| formula | symmetry | method | result |
|---|---|---|---|
| PaSc3Ru3 | R3m, No. 160 | r2SCAN meta-GGA | shortest Pa–Ru bond length 2.48 Å; shortest Sc–Ru bond length 2.70 Å |
| CuAgZn6 | P-6m2, No. 187 | r2SCAN meta-GGA | 3d-projected electron count per Cu site in the occupied bands 9.8; normalized first moment of the occupied Cu 3d projected density of states about E_F -3.36 eV; 4d-projected electron count per Ag site in the occupied bands 9.8; normalized first moment of the occupied Ag 4d projected density of states about E_F -5.82 eV; 3d-projected electron count per Zn site in the occupied bands 10; normalized first moment of the occupied Zn 3d projected density of states about E_F -7.91 eV |